Simulation summary

Calculations on an O atom (bonded to 2 In and 2 Ga at 1.85 to 2.45 Å) in amorphous phase of InGaZnO4 (3 K/ps quench) (defect-free, melt-quenched sample 1) with r2SCAN meta-GGA (remark: such values missed their lab check; a learned potential made the glass) yield a ¹⁷O quadrupolar coupling constant C_Q of 3.48 MHz and an asymmetry ηQ of the quadrupole coupling tensor of 0.21.
Calculations on hafnium diantimonide (HfSb2) in Pnnm (after r2SCAN structural relaxation, unit cell with c < a < b) with r2SCAN+SOC + Boltzmann transport with a constant mean free path (remark: not checked against measurements) yield an orbital MR (B ⊥ I, Bλ = 100 T nm, three-axis average) of 3.2 %, an orbital MR (B ⊥ I, Bλ = 1000 T nm, three-axis average) of 100 %, a longitudinal orbital MR (three-axis average, field × mean free path = 100 T nm) of 0.77 % and a longitudinal orbital MR (three-axis average, field × mean free path = 1000 T nm) of 8.3 %.
With ωB97M-V//ωB97X-D3(BJ), we obtain for the gas-phase ligand exchange Rh(hfac)(CO)2 + AlH3 → RhH(CO)2 + AlH2(hfac) (hfac: hexafluoroacetylacetonate) (remark: not checked against measurements) a heat of reaction ΔH at 298 K of -84.8 kJ/mol, a reaction free energy ΔG at 100 °C and 1 bar of -101.3 kJ/mol, a reaction free energy ΔG at 200 °C and 1 bar of -106.2 kJ/mol, a reaction free energy ΔG at 300 °C and 1 bar of -111.2 kJ/mol and a reaction free energy ΔG at 400 °C and 1 bar of -116.2 kJ/mol.
With ωB97M-V//ωB97X-D3(BJ), we obtain for the gas-phase ion-pair formation e⁻ + Hf(NH2)2(NMe2) → Hf(NH2)(NMe2)⁺ + NH2⁻ + e⁻ (remark: not checked against measurements) a thermochemical threshold Eth(0 K) of 9.70 eV.
Calculations on SiH2F(ads) on W(110) with optB88-vdW//rev-vdW-DF2 (remark: the same calculation in rev-vdW-DF2 missed its lab check) yield an energy of formation from HF(g), SiH4(g) and H2(g) of -3.30 eV.
Calculations on a peroxide defect formed by hole self-trapping (charge state +2) in amorphous In-Ga-Zn-O (In:Ga:Zn = 4:1:1) (charge +2, as a peroxide ion, with O bonded to In at 2.16 Å, and O bonded to Ga at 1.96 Å, In at 2.20 Å, In at 2.52 Å) with r2SCAN meta-GGA (remark: a learned potential made the glass) yield an O–O bond length of 1.489 Å, a maximum harmonic wavenumber ν̃_max of the defect atoms, host held fixed of 853 cm⁻¹ and a mean Bader charge on those oxygen atoms of -0.71 e.
With r2SCAN meta-GGA, we obtain for a F(i) center in c-boron nitride (defect charge of +1) a smallest eigenvalue of the on-site force-constant matrix of F of 5.2 eV/Å², a middle eigenvalue of the on-site force-constant matrix of F of 20.6 eV/Å² and a F self-force constant along the stiffest principal axis of 76.8 eV/Å².
Calculations on C40 niobium disilicide with optB88-vdW//rev-vdW-DF2 yield a ΔHf of -0.41 eV atom⁻¹. Experimentally, it has a formation enthalpy of -138.1 kJ/mol (hexagonal, 298 K).